First-principles data

DFT-LDA gives AuInSSe (P3m1) a density of states within about 0.2 eV of the Fermi level of 0.158 states/eV per atom and a mean Fermi velocity of 2.993 10⁵ m/s.